Calculated properties

Compound	Symmetry	Case	Method	Remark	Result
potassium gold selenide (KAuSe)	Cmcm	bromine at the selenium position (BrSe)	DD-RSH-CAM	-	ε(+/-) − E$_v$ 1.87 eV; E$_c$ − ε(+/-) 1.62 eV
cadmium zinc telluride (CdZnTe$_2$)	P3m1	zinc-on-cadmium antisite (ZnCd), in the growth that favours it most	r²SCAN+rVV10 with HSE06 band edges	-	formation energy (E$_F$ = E$_g$/2) -0.06 eV
sodium zinc phosphide (NaZnP)	P4/nmm	phosphorus-on-zinc antisite (PZn)	r²SCAN with HSE06 band edges	further charges may be stable	unpaired-spin count for q = +3 0.00; unpaired-spin count for q = +2 1; unpaired-spin count for q = +1 0.00; unpaired-spin count for q = -1 0.00; unpaired-spin count for q = -3 0.00
intermetallic SrZn$_5$	P6/mmm	(10-10) face, a half layer of SrZn termination above Zn	r²SCAN	-	surface energy per unit area 1.00 J m⁻²